First-principles data

Si2CN4 in Aea2, Co atom occupying a Si lattice site (CoSi); hybrid DFT (HSE06); r_min(Co–N), charge state q = -2 1.91 Å; off-center displacement of Co (charge state -2) 0.21 Å